First-principles data

r2SCAN with a full core hole gives an O atom (neighbours Ga at 1.88 Å (which has 4 O), In at 2.06 Å (4 O), In at 2.23 Å (6 O); 1.68 Å from the defect) at an O vacancy (charge +2; the missing O was bonded to 1 In, 1 Ga and 1 Zn; nearest metals Ga at 1.9 Å, Zn at 2.0 Å, In at 2.6 Å, Ga at 3.3 Å and Ga at 3.3 Å) in amorphous In-Ga-Zn oxide (In:Ga:Zn = 2:1:2) (1 eV broadening, energy scale calibrated to ZnO's measured peak) (remark: such values missed their lab check; a learned potential made the glass; includes a lasting rearrangement of the glass) a photon energy at which the O K-edge absorption cross section first reaches 0.25 Mb of 531.54 eV, an O K-edge XAS centroid (528–548 eV) of 538.45 eV, an oxygen K-edge absorption peak energy (1st of 3 peaks) of 533.3 eV, an O K-edge NEXAFS peak energy (2nd peak out of 3) of 535.4 eV and an oxygen K-edge NEXAFS peak position (3rd peak out of 3) of 539.4 eV.
r²SCAN gives an O atom (bonded to 3 In; 3.95 Å from the defect) at interstitial H (charge +1; as a hydroxyl; nearest metals Ga at 2.4 Å, In at 2.6 Å, In at 2.6 Å, In at 2.7 Å and In at 2.9 Å) in amorphous indium gallium oxide with an atomic In:Ga ratio of 1:1 (remark: such values missed their lab check; a learned potential made the glass) a nuclear quadrupole coupling constant C_Q of ¹⁷O of 6.83 MHz and an asymmetry parameter η of the electric field gradient tensor of 0.14.